DFT results

Formula	Space group	Method	Electronic permittivity	Refractive index	Birefringence	Reflectance below the gap	Electronic polarisability [Å³ per formula unit]
CdMg$_{6}$O$_{8}$Zn	P4/mmm, tetragonal	HSE06	3.40	1.84	0.007	0.088	17.0